Relaxed structures from a DFT study of interstitial O at the I2 stacking fault on (0001) in Hf (P63/mmc)

They can include metastable forms and reference structures, such as a clean host or a free molecule. Learned potentials proposed many of the starting structures, and made any amorphous part.

A guest at one site (Hf120O), relaxed in r2SCAN:
121
Lattice="9.5955 -5.54 0 0 11.08 0 -1.5993 -0.9233 25.3368" pbc="T T T"
Hf 6.398 -3.692 2.468
Hf 1.6 -0.923 2.475
Hf 4.798 -0.922 2.467
Hf 7.997 -0.924 2.467
Hf 0.001 1.847 2.475
Hf 3.198 1.846 2.474
Hf 6.399 1.848 2.467
Hf 1.601 4.615 2.467
Hf 4.8 4.617 2.467
Hf 7.999 4.618 2.467
Hf 0.002 7.386 2.468
Hf 3.199 7.386 2.467
Hf 4.797 -2.775 4.984
Hf 7.988 -2.767 4.994
Hf -0.007 -0.004 5.007
Hf 3.204 -0.004 5.007
Hf 6.4 0.001 4.985
Hf 1.599 2.776 5.007
Hf 4.804 2.773 4.994
Hf 7.995 2.765 4.985
Hf -0.004 5.541 4.984
Hf 3.201 5.542 4.985
Hf 6.393 5.541 4.985
Hf 1.598 8.301 4.994
Hf 6.4 -3.695 7.518
Hf 1.6 -0.918 7.52
Hf 4.811 -0.93 7.507
Hf 8 -0.924 7.519
Hf 0.005 1.845 7.52
Hf 3.195 1.844 7.521
Hf 6.396 1.845 7.519
Hf 1.6 4.631 7.507
Hf 4.797 4.616 7.519
Hf 7.985 4.61 7.507
Hf 0 7.389 7.518
Hf 3.2 7.389 7.519
O 1.599 0.923 8.769
Hf 4.793 -2.761 10.077
Hf 7.975 -2.759 10.088
Hf -0.013 -0.008 10.107
Hf 3.211 -0.009 10.108
Hf 6.386 -0.002 10.078
Hf 1.598 2.785 10.108
Hf 4.817 2.781 10.088
Hf 8 2.78 10.078
Hf 0.006 5.531 10.077
Hf 3.191 5.531 10.078
Hf 6.407 5.537 10.078
Hf 1.598 8.286 10.088
Hf 8.003 -4.62 12.636
Hf 3.198 -1.84 12.636
Hf 6.396 -1.846 12.64
Hf 4.792 0.92 12.636
Hf 7.997 0.923 12.637
Hf 0.006 3.689 12.636
Hf 3.193 3.689 12.636
Hf 6.398 3.693 12.64
Hf 1.599 6.462 12.64
Hf 4.798 6.463 12.637
Hf 0.001 9.241 12.636
Hf 1.6 0.923 12.689
Hf 6.393 -3.696 15.19
Hf 1.598 -0.931 15.192
Hf 4.795 -0.923 15.186
Hf 7.994 -0.921 15.19
Hf -0.006 1.849 15.192
Hf 3.203 1.849 15.192
Hf 6.399 1.844 15.19
Hf 1.598 4.614 15.186
Hf 4.797 4.619 15.19
Hf 7.997 4.616 15.186
Hf -0.004 7.383 15.19
Hf 3.2 7.383 15.19
Hf 7.995 -4.617 17.719
Hf 3.2 -1.848 17.72
Hf 6.397 -1.846 17.719
Hf 1.6 0.923 17.725
Hf 4.801 0.923 17.719
Hf 7.997 0.923 17.723
Hf 0 3.695 17.72
Hf 3.2 3.695 17.719
Hf 6.399 3.694 17.719
Hf 1.6 6.463 17.719
Hf 4.799 6.463 17.723
Hf -0.001 9.232 17.719
Hf 6.397 -3.694 20.239
Hf 1.598 -0.924 20.239
Hf 4.796 -0.924 20.238
Hf 7.995 -0.924 20.239
Hf -0.001 1.846 20.239
Hf 3.197 1.845 20.239
Hf 6.396 1.846 20.239
Hf 1.598 4.615 20.238
Hf 4.797 4.616 20.239
Hf 7.996 4.616 20.238
Hf -0.001 7.386 20.239
Hf 3.197 7.386 20.239
Hf 7.997 -4.617 22.764
Hf 3.198 -1.846 22.763
Hf 6.398 -1.847 22.763
Hf 1.599 0.923 22.763
Hf 4.798 0.924 22.763
Hf 7.997 0.923 22.764
Hf 0.001 3.692 22.763
Hf 3.199 3.693 22.763
Hf 6.399 3.694 22.763
Hf 1.6 6.463 22.763
Hf 4.799 6.463 22.764
Hf 0.001 9.234 22.764
Hf 6.398 -3.695 25.283
Hf 1.598 -0.924 25.286
Hf 4.797 -0.924 25.281
Hf 7.997 -0.924 25.281
Hf -0.001 1.845 25.286
Hf 3.197 1.845 25.283
Hf 6.396 1.846 25.281
Hf 1.598 4.616 25.281
Hf 4.797 4.615 25.281
Hf 7.997 4.616 25.286
Hf -0.001 7.388 25.283
Hf 3.199 7.387 25.281

A guest at one site (Hf120O), relaxed in r2SCAN:
121
Lattice="9.5955 -5.54 0 0 11.08 0 -1.5993 -0.9233 25.3368" pbc="T T T"
Hf 6.399 -3.693 2.471
Hf 1.6 -0.924 2.473
Hf 4.8 -0.924 2.473
Hf 7.998 -0.923 2.476
Hf 0 1.847 2.473
Hf 3.199 1.847 2.471
Hf 6.401 1.847 2.473
Hf 1.6 4.618 2.473
Hf 4.8 4.619 2.473
Hf 7.997 4.617 2.476
Hf 0.002 7.388 2.471
Hf 3.2 7.388 2.476
Hf 4.801 -2.771 4.989
Hf 7.994 -2.773 4.989
Hf 0.004 0.002 4.99
Hf 3.198 -0.01 4.986
Hf 6.392 0.002 4.99
Hf 1.591 2.774 4.986
Hf 4.805 2.774 4.986
Hf 7.998 2.767 4.989
Hf 0.001 5.543 4.989
Hf 3.198 5.534 4.99
Hf 6.395 5.543 4.989
Hf 1.595 8.309 4.989
Hf 6.398 -3.693 7.53
Hf 1.598 -0.925 7.532
Hf 4.801 -0.925 7.532
Hf 8.001 -0.924 7.523
Hf -0.001 1.846 7.532
Hf 3.2 1.847 7.476
Hf 6.402 1.847 7.532
Hf 1.6 4.619 7.532
Hf 4.801 4.62 7.532
Hf 7.995 4.616 7.523
Hf 0.002 7.387 7.53
Hf 3.2 7.391 7.523
Hf 4.788 -2.758 10.067
Hf 8.012 -2.768 10.066
Hf -0.025 -0.015 10.065
Hf 3.198 -0.011 10.059
Hf 6.423 -0.015 10.064
Hf 1.589 2.775 10.059
Hf 4.808 2.775 10.058
Hf 7.98 2.771 10.066
Hf 0.006 5.525 10.067
Hf 6.39 5.524 10.066
Hf 3.199 5.569 10.064
Hf 1.609 8.322 10.066
O 3.199 1.847 11.356
Hf 8.014 -4.618 12.645
Hf 3.199 -1.876 12.648
Hf 6.392 -1.832 12.644
Hf 7.982 0.921 12.645
Hf -0.025 3.708 12.648
Hf 6.423 3.708 12.647
Hf 1.61 6.451 12.644
Hf 4.789 6.451 12.645
Hf 0.007 9.249 12.645
Hf 1.59 0.918 12.654
Hf 4.809 0.919 12.653
Hf 3.2 3.705 12.653
Hf 6.396 -3.694 15.182
Hf 1.597 -0.927 15.18
Hf 4.798 -0.926 15.179
Hf 7.993 -0.922 15.189
Hf -0.004 1.846 15.18
Hf 3.198 1.846 15.236
Hf 6.399 1.847 15.18
Hf 1.597 4.618 15.179
Hf 4.799 4.618 15.18
Hf 7.998 4.617 15.189
Hf -0.001 7.386 15.182
Hf 3.198 7.383 15.189
Hf 7.995 -4.614 17.723
Hf 3.2 -1.841 17.721
Hf 6.397 -1.849 17.723
Hf 1.593 0.919 17.726
Hf 4.807 0.919 17.726
Hf 8 0.926 17.723
Hf 0.006 3.691 17.721
Hf 3.2 3.703 17.726
Hf 6.394 3.691 17.722
Hf 1.597 6.464 17.723
Hf 4.802 6.464 17.723
Hf 0.002 9.23 17.723
Hf 6.396 -3.694 20.241
Hf 1.598 -0.926 20.238
Hf 4.798 -0.925 20.239
Hf 7.995 -0.924 20.235
Hf -0.003 1.846 20.238
Hf 3.198 1.846 20.241
Hf 6.398 1.846 20.239
Hf 1.598 4.617 20.239
Hf 4.798 4.617 20.239
Hf 7.996 4.616 20.236
Hf -0.001 7.386 20.241
Hf 3.198 7.385 20.235
Hf 7.997 -4.617 22.766
Hf 3.2 -1.847 22.766
Hf 6.399 -1.846 22.766
Hf 1.601 0.924 22.766
Hf 4.799 0.924 22.767
Hf 7.998 0.923 22.766
Hf 0.001 3.694 22.766
Hf 3.199 3.694 22.767
Hf 6.398 3.694 22.766
Hf 1.601 6.464 22.766
Hf 4.798 6.464 22.766
Hf 0 9.234 22.766
Hf 6.396 -3.693 25.282
Hf 1.599 -0.924 25.281
Hf 4.798 -0.925 25.283
Hf 7.995 -0.924 25.283
Hf 0 1.846 25.281
Hf 3.197 1.846 25.282
Hf 6.397 1.847 25.282
Hf 1.598 4.617 25.283
Hf 4.798 4.616 25.282
Hf 7.996 4.616 25.283
Hf 0 7.385 25.282
Hf 3.197 7.386 25.283

A guest at one site (Hf120O), relaxed in r2SCAN:
121
Lattice="9.5955 -5.54 0 0 11.08 0 -1.5993 -0.9233 25.3368" pbc="T T T"
Hf 6.398 -3.693 2.466
Hf 1.601 -0.923 2.463
Hf 4.8 -0.924 2.465
Hf 7.998 -0.923 2.466
Hf 0.001 1.847 2.463
Hf 3.199 1.847 2.463
Hf 6.398 1.847 2.466
Hf 1.6 4.618 2.465
Hf 4.799 4.617 2.466
Hf 7.997 4.616 2.465
Hf 0.001 7.386 2.466
Hf 3.2 7.387 2.466
Hf 4.797 -2.774 4.98
Hf 7.99 -2.767 4.981
Hf -0.005 -0.003 4.987
Hf 3.201 -0.002 4.987
Hf 6.4 0 4.98
Hf 1.599 2.773 4.987
Hf 4.802 2.772 4.98
Hf 7.995 2.766 4.98
Hf -0.003 5.54 4.98
Hf 3.2 5.541 4.98
Hf 6.394 5.54 4.98
Hf 1.599 8.302 4.981
Hf 6.397 -3.7 7.514
Hf 1.6 -0.934 7.488
Hf 4.821 -0.936 7.499
Hf 8.002 -0.92 7.514
Hf 6.399 1.84 7.514
Hf -0.008 1.852 7.488
Hf 3.209 1.852 7.489
Hf 1.6 4.642 7.499
Hf 4.793 4.621 7.514
Hf 7.974 4.604 7.499
Hf -0.005 7.389 7.514
Hf 3.205 7.389 7.514
Hf -0.046 -0.027 10.045
Hf 3.243 -0.027 10.045
Hf 1.599 2.821 10.045
Hf 4.816 -2.8 10.071
Hf 7.971 -2.758 10.066
Hf 6.432 -0.003 10.071
Hf 7.976 2.74 10.071
Hf 4.82 2.782 10.065
Hf 6.361 5.537 10.071
Hf -0.017 5.57 10.071
Hf 3.214 5.571 10.071
Hf 1.597 8.281 10.066
O 1.598 0.922 10.73
Hf 6.409 -1.852 12.646
Hf 6.387 3.687 12.646
Hf 1.601 6.475 12.646
Hf 7.966 -4.619 12.669
Hf 3.217 -1.872 12.669
Hf 1.6 0.923 12.746
Hf 4.829 0.922 12.668
Hf 7.997 0.923 12.653
Hf -0.013 3.721 12.669
Hf 3.213 3.72 12.668
Hf 4.798 6.463 12.653
Hf -0.016 9.208 12.669
Hf 6.391 -3.69 15.196
Hf 1.598 -0.948 15.225
Hf 4.798 -0.924 15.203
Hf 7.989 -0.922 15.197
Hf -0.022 1.858 15.225
Hf 3.219 1.858 15.225
Hf 6.401 1.85 15.197
Hf 1.599 4.616 15.203
Hf 4.803 4.618 15.197
Hf 7.995 4.615 15.203
Hf 0.001 7.379 15.196
Hf 3.196 7.379 15.197
Hf 7.992 -4.618 17.736
Hf 3.204 -1.85 17.736
Hf 6.401 -1.848 17.73
Hf 1.6 0.923 17.72
Hf 4.804 0.922 17.736
Hf 7.997 0.923 17.735
Hf 0 3.699 17.736
Hf 3.201 3.699 17.736
Hf 6.395 3.692 17.73
Hf 1.6 6.467 17.73
Hf 4.798 6.463 17.735
Hf -0.003 9.229 17.736
Hf 6.395 -3.693 20.245
Hf 1.598 -0.923 20.249
Hf 4.798 -0.925 20.247
Hf 7.993 -0.924 20.245
Hf 0 1.845 20.249
Hf 3.197 1.845 20.249
Hf 6.397 1.847 20.245
Hf 1.599 4.617 20.247
Hf 4.798 4.616 20.245
Hf 7.994 4.615 20.248
Hf 0 7.384 20.245
Hf 3.197 7.384 20.245
Hf 7.997 -4.616 22.767
Hf 3.199 -1.847 22.767
Hf 6.398 -1.847 22.768
Hf 1.6 0.923 22.765
Hf 4.799 0.924 22.767
Hf 7.997 0.923 22.768
Hf 0.001 3.693 22.767
Hf 3.2 3.693 22.767
Hf 6.398 3.693 22.769
Hf 1.6 6.464 22.768
Hf 4.798 6.463 22.768
Hf 0.001 9.233 22.767
Hf 6.396 -3.694 25.282
Hf 1.598 -0.924 25.284
Hf 4.797 -0.924 25.282
Hf 7.995 -0.924 25.282
Hf 0 1.845 25.284
Hf 3.198 1.846 25.283
Hf 6.397 1.845 25.281
Hf 1.599 4.616 25.282
Hf 4.797 4.616 25.281
Hf 7.996 4.616 25.284
Hf -0.001 7.386 25.282
Hf 3.198 7.386 25.282

A guest at one site (Hf120O), relaxed in r2SCAN:
121
Lattice="9.5955 -5.54 0 0 11.08 0 -1.5993 -0.9233 25.3368" pbc="T T T"
Hf 6.397 -3.694 2.478
Hf 1.599 -0.925 2.478
Hf 4.799 -0.923 2.478
Hf 7.997 -0.924 2.475
Hf -0.001 1.846 2.478
Hf 3.199 1.846 2.479
Hf 6.398 1.846 2.478
Hf 1.601 4.617 2.478
Hf 4.799 4.617 2.478
Hf 7.998 4.617 2.475
Hf 0 7.386 2.478
Hf 3.199 7.387 2.475
Hf 4.796 -2.771 4.992
Hf 7.995 -2.771 4.991
Hf -0.002 -0.002 4.99
Hf 3.197 -0.001 4.991
Hf 6.397 -0.002 4.991
Hf 1.598 2.768 4.991
Hf 4.794 2.767 4.99
Hf 7.995 2.771 4.992
Hf -0.001 5.538 4.992
Hf 3.197 5.54 4.991
Hf 6.397 5.537 4.992
Hf 1.598 8.309 4.991
Hf 6.396 -3.694 7.521
Hf 1.599 -0.921 7.53
Hf 4.795 -0.921 7.525
Hf 7.997 -0.923 7.521
Hf 0.002 1.845 7.53
Hf 3.197 1.845 7.53
Hf 6.399 1.846 7.521
Hf 1.6 4.612 7.525
Hf 4.799 4.618 7.521
Hf 8.001 4.619 7.526
Hf 0 7.385 7.521
Hf 3.199 7.386 7.521
Hf 4.8 -2.773 10.059
Hf 7.99 -2.769 10.057
Hf 0.005 0.003 10.073
Hf 3.191 0.003 10.073
Hf 6.4 -0.003 10.059
Hf 1.599 2.761 10.073
Hf 4.803 2.772 10.057
Hf 7.992 2.767 10.059
Hf -0.001 5.543 10.059
Hf 3.198 5.543 10.059
Hf 6.392 5.537 10.059
Hf 1.598 8.303 10.057
Hf 7.976 -4.602 12.626
Hf 3.196 -1.872 12.625
Hf 6.395 -1.846 12.635
Hf 4.82 0.938 12.625
Hf 7.997 0.923 12.606
Hf -0.023 3.703 12.625
Hf 3.223 3.704 12.625
Hf 6.4 3.695 12.635
Hf 1.6 6.461 12.635
Hf 4.798 6.463 12.606
Hf 0.003 9.208 12.626
Hf 1.599 0.923 12.702
O 1.599 0.923 14.893
Hf 6.351 -3.69 15.178
Hf 1.597 -1.087 15.184
Hf 4.799 -0.924 15.176
Hf 7.969 -0.888 15.178
Hf -0.143 1.926 15.184
Hf 3.34 1.928 15.183
Hf 6.441 1.85 15.178
Hf 1.599 4.617 15.176
Hf 7.994 4.615 15.177
Hf 4.823 4.652 15.178
Hf -0.02 7.344 15.178
Hf 3.216 7.344 15.178
Hf 7.991 -4.614 17.728
Hf 3.2 -1.853 17.729
Hf 6.397 -1.847 17.719
Hf 4.804 0.926 17.729
Hf 7.996 0.923 17.738
Hf -0.004 3.697 17.729
Hf 3.205 3.697 17.729
Hf 6.398 3.693 17.719
Hf 1.6 6.463 17.719
Hf 4.798 6.463 17.738
Hf 0 9.226 17.728
Hf 1.599 0.923 17.816
Hf 6.393 -3.687 20.247
Hf 1.598 -0.922 20.246
Hf 4.802 -0.927 20.24
Hf 7.987 -0.928 20.247
Hf 0.001 1.844 20.246
Hf 3.194 1.844 20.246
Hf 6.397 1.854 20.247
Hf 1.599 4.621 20.24
Hf 4.804 4.612 20.247
Hf 7.991 4.613 20.241
Hf 0.004 7.379 20.247
Hf 3.191 7.38 20.247
Hf 7.995 -4.617 22.769
Hf 3.201 -1.847 22.77
Hf 6.399 -1.848 22.775
Hf 1.599 0.923 22.801
Hf 4.799 0.923 22.769
Hf 7.996 0.923 22.771
Hf 0.001 3.695 22.77
Hf 3.199 3.694 22.769
Hf 6.397 3.693 22.775
Hf 1.6 6.465 22.775
Hf 4.797 6.462 22.771
Hf -0.001 9.231 22.769
Hf 6.394 -3.698 25.289
Hf 1.598 -0.93 25.287
Hf 4.794 -0.922 25.287
Hf 7.998 -0.923 25.289
Hf -0.006 1.849 25.287
Hf 3.202 1.848 25.287
Hf 6.396 1.842 25.289
Hf 1.599 4.612 25.287
Hf 4.794 4.618 25.289
Hf -0.005 7.386 25.289
Hf 3.2 7.387 25.289
Hf -1.597 10.157 25.286

A guest at one site (Hf120O), relaxed in r2SCAN:
121
Lattice="9.5955 -5.54 0 0 11.08 0 -1.5993 -0.9233 25.3368" pbc="T T T"
Hf 6.398 -3.694 2.479
Hf 1.6 -0.931 2.468
Hf 4.807 -0.927 2.474
Hf 7.998 -0.922 2.48
Hf 6.398 1.846 2.479
Hf -0.007 1.851 2.468
Hf 3.207 1.852 2.468
Hf 1.6 4.627 2.474
Hf 4.798 4.619 2.479
Hf 7.988 4.612 2.475
Hf -0.001 7.388 2.479
Hf 3.2 7.388 2.48
Hf 4.798 -2.771 4.999
Hf 7.996 -2.771 5.001
Hf 0 0 4.998
Hf 3.197 0 4.998
Hf 6.397 -0.001 4.999
Hf 1.598 2.77 4.998
Hf 4.796 2.769 5.001
Hf 7.995 2.769 4.999
Hf -0.001 5.541 4.999
Hf 3.198 5.541 4.999
Hf 6.395 5.539 4.999
Hf 1.598 8.311 5.001
Hf 6.398 -3.693 7.53
Hf 1.6 -0.922 7.527
Hf 4.798 -0.922 7.528
Hf 7.997 -0.922 7.53
Hf 0.001 1.847 7.527
Hf 3.199 1.847 7.527
Hf 6.398 1.847 7.529
Hf 1.6 4.617 7.528
Hf 4.798 4.618 7.529
Hf 7.998 4.618 7.529
Hf 0.001 7.388 7.53
Hf 3.199 7.387 7.53
Hf 4.797 -2.77 10.073
Hf 7.996 -2.77 10.073
Hf 0 0 10.074
Hf 3.197 0 10.074
Hf 6.396 0 10.073
Hf 1.599 2.769 10.074
Hf 4.797 2.77 10.073
Hf 7.996 2.77 10.073
Hf -0.001 5.54 10.073
Hf 3.198 5.54 10.073
Hf 6.396 5.54 10.073
Hf 1.598 8.31 10.073
Hf 7.997 -4.617 12.635
Hf 3.199 -1.846 12.636
Hf 6.398 -1.846 12.636
Hf 1.599 0.924 12.635
Hf 4.798 0.923 12.636
Hf 7.996 0.924 12.636
Hf 0 3.693 12.636
Hf 3.199 3.694 12.636
Hf 6.397 3.694 12.636
Hf 1.6 6.464 12.636
Hf 4.798 6.464 12.636
Hf 0 9.235 12.635
Hf 6.397 -3.694 15.181
Hf 1.597 -0.923 15.182
Hf 4.796 -0.923 15.179
Hf 7.995 -0.923 15.179
Hf -0.001 1.846 15.182
Hf 3.197 1.846 15.18
Hf 6.396 1.846 15.179
Hf 1.598 4.616 15.179
Hf 4.797 4.617 15.179
Hf 7.996 4.617 15.182
Hf -0.001 7.387 15.181
Hf 3.198 7.386 15.179
Hf 7.997 -4.616 17.711
Hf 3.198 -1.845 17.708
Hf 6.397 -1.845 17.71
Hf 1.599 0.924 17.711
Hf 4.799 0.924 17.71
Hf 7.997 0.923 17.71
Hf 0.001 3.693 17.708
Hf 3.2 3.695 17.71
Hf 6.399 3.695 17.708
Hf 1.6 6.463 17.71
Hf 4.798 6.464 17.71
Hf 0.001 9.234 17.711
Hf 6.387 -3.689 20.234
Hf 1.606 -0.928 20.241
Hf 4.797 -0.922 20.23
Hf 7.994 -0.924 20.229
Hf 6.397 1.845 20.23
Hf -0.001 1.855 20.241
Hf 3.206 1.851 20.234
Hf 1.6 4.616 20.23
Hf 4.796 4.618 20.23
Hf 7.987 4.612 20.241
Hf -0.001 7.377 20.234
Hf 3.196 7.386 20.229
Hf 7.997 -4.616 22.739
Hf 3.204 -1.849 22.746
Hf 1.6 0.924 22.739
Hf 0 3.7 22.746
Hf 6.392 3.691 22.746
Hf 0.001 9.234 22.739
Hf 6.397 -1.847 22.756
Hf 4.797 0.926 22.756
Hf 7.999 0.924 22.756
Hf 3.2 3.692 22.756
Hf 1.598 6.464 22.756
Hf 4.799 6.465 22.756
O 0 0 24.023
Hf 6.391 -3.69 25.3
Hf 1.598 -0.924 25.307
Hf 4.796 -0.925 25.29
Hf 7.997 -0.923 25.29
Hf -0.001 1.846 25.307
Hf 3.203 1.85 25.3
Hf 6.395 1.848 25.29
Hf 1.597 4.616 25.29
Hf 4.798 4.615 25.29
Hf 7.995 4.617 25.307
Hf -0.001 7.38 25.3
Hf 3.198 7.388 25.29

A guest at one site (Hf120O), relaxed in r2SCAN:
121
Lattice="9.5955 -5.54 0 0 11.08 0 -1.5993 -0.9233 25.3368" pbc="T T T"
O 3.198 1.847 0.188
Hf 3.199 1.847 2.406
Hf 6.398 -3.693 2.499
Hf 1.592 -0.934 2.494
Hf 4.806 -0.934 2.493
Hf 8 -0.925 2.463
Hf -0.013 1.846 2.494
Hf 6.412 1.846 2.493
Hf 1.594 4.63 2.493
Hf 4.805 4.63 2.493
Hf 7.994 4.616 2.463
Hf 0.001 7.387 2.499
Hf 3.199 7.391 2.463
Hf 4.785 -2.778 5.003
Hf 7.994 -2.757 5.004
Hf -0.017 -0.01 5.005
Hf 3.197 0.018 4.996
Hf 6.411 -0.009 5.004
Hf 1.614 2.76 4.996
Hf 4.781 2.761 4.996
Hf 7.996 2.783 5.004
Hf -0.014 5.534 5.003
Hf 6.408 5.534 5.004
Hf 3.197 5.557 5.004
Hf 1.609 8.302 5.004
Hf 6.398 -3.693 7.531
Hf 1.601 -0.922 7.53
Hf 4.797 -0.922 7.529
Hf 7.998 -0.923 7.539
Hf 0.002 1.848 7.53
Hf 3.2 1.847 7.529
Hf 6.396 1.847 7.529
Hf 1.6 4.616 7.529
Hf 4.798 4.616 7.529
Hf 7.995 4.616 7.539
Hf 0 7.388 7.531
Hf 3.199 7.389 7.539
Hf 4.8 -2.767 10.075
Hf 7.996 -2.772 10.076
Hf 0.001 0.001 10.074
Hf 3.197 -0.001 10.073
Hf 6.395 0 10.075
Hf 1.598 2.769 10.073
Hf 4.8 2.771 10.073
Hf 7.994 2.767 10.076
Hf 0.003 5.541 10.075
Hf 3.197 5.539 10.075
Hf 6.393 5.54 10.076
Hf 1.597 8.311 10.076
Hf 7.996 -4.616 12.636
Hf 3.2 -1.845 12.636
Hf 6.398 -1.847 12.641
Hf 1.6 0.924 12.635
Hf 4.799 0.924 12.635
Hf 7.997 0.924 12.637
Hf 0.002 3.694 12.636
Hf 3.2 3.694 12.635
Hf 6.397 3.694 12.641
Hf 1.6 6.465 12.641
Hf 4.799 6.464 12.637
Hf 0.001 9.233 12.636
Hf 6.396 -3.7 15.179
Hf 1.598 -0.931 15.18
Hf 4.792 -0.92 15.181
Hf 8.001 -0.921 15.179
Hf -0.007 1.85 15.18
Hf 6.396 1.84 15.179
Hf 3.204 1.85 15.179
Hf 1.599 4.61 15.181
Hf 4.792 4.62 15.179
Hf 8.001 4.62 15.182
Hf -0.006 7.389 15.179
Hf 3.203 7.39 15.179
Hf 7.997 -4.616 17.715
Hf 3.2 -1.846 17.715
Hf 6.399 -1.846 17.706
Hf 1.6 0.924 17.682
Hf 4.799 0.924 17.715
Hf 7.998 0.924 17.713
Hf 0.002 3.695 17.715
Hf 3.199 3.694 17.715
Hf 6.398 3.694 17.706
Hf 1.6 6.465 17.706
Hf 4.799 6.465 17.713
Hf 0 9.234 17.715
Hf 6.395 -3.681 20.226
Hf 1.598 -0.91 20.231
Hf 4.806 -0.929 20.234
Hf 7.984 -0.929 20.226
Hf 0.01 1.84 20.231
Hf 3.185 1.839 20.231
Hf 6.397 1.859 20.225
Hf 1.598 4.627 20.234
Hf 4.808 4.611 20.225
Hf 7.986 4.611 20.234
Hf 0.009 7.379 20.226
Hf 3.187 7.379 20.226
Hf 7.992 -4.613 22.749
Hf 3.198 -1.852 22.749
Hf 1.599 0.923 22.691
Hf 4.804 0.927 22.749
Hf 7.997 0.924 22.737
Hf -0.005 3.696 22.749
Hf 3.205 3.697 22.749
Hf 4.798 6.464 22.737
Hf 0.001 9.228 22.749
Hf 6.396 -1.846 22.771
Hf 6.398 3.694 22.77
Hf 1.599 6.463 22.771
Hf 6.354 -3.705 25.283
Hf 1.597 -1.097 25.289
Hf -1.588 -0.917 25.292
Hf 4.784 -0.916 25.291
Hf 7.983 -0.882 25.282
Hf 6.438 1.836 25.283
Hf -0.152 1.932 25.289
Hf 3.348 1.933 25.288
Hf 1.598 4.602 25.291
Hf 4.809 4.658 25.283
Hf -0.032 7.355 25.283
Hf 3.228 7.355 25.282
